transition-state theory on ωB97M-V//r2SCAN+rVV10 gives the reaction O-[C6H12BO2]* + HfCl4 → O-HfCl3* + [C6H12BO2]Cl at a full inhibitor layer of pinacolborane (bound by HBpin + H* → BC6H12O2* + H2; 3.3 per nm²) on amorphous HfO$_{2}$ film surface with an areal OH density of 6.7/nm² (10 Pa gas pressure, 1.19 nm² cell) (remark: not checked against measurements; a surface atom is drawn up, over an unknown barrier; an unconfirmed saddle; includes a rearrangement of the surface; one patch of a glass that a learned potential made; other bonds change too; the top may be a constrained point on the way into the layer; with estimated vibrations) a log10 of the net rate per site in s⁻¹ at 150 °C, ignoring competing reactions of -12.9, a log10 of the net rate per site in s⁻¹ at 250 °C, ignoring competing reactions of -10.7 and a log10 of the net rate per site in s⁻¹ at 350 °C, ignoring competing reactions of -9.1. optB88-vdW//r2SCAN+rVV10 gives the reaction [C8H17O3P]H* + Ru(EtCp)2 → [C8H17O3P]Ru(EtCp)* + EtCpH (Ru(EtCp)2 = bis(ethylcyclopentadienyl)ruthenium) at a full inhibitor layer of octylphosphonic acid (bound by OctPO3H2 → PC8H18O3* + ½ H2; 5.0 per nm²), less one molecule per cell, on clean (100)-oriented TiN surface (simulation cell cross-section 1.78 nm²) (remark: not checked against measurements; a lower path may exist; from a constrained structure, not a true saddle; its electronic state is in doubt) a transition-state energy relative to the adsorbed state of 7.57 eV.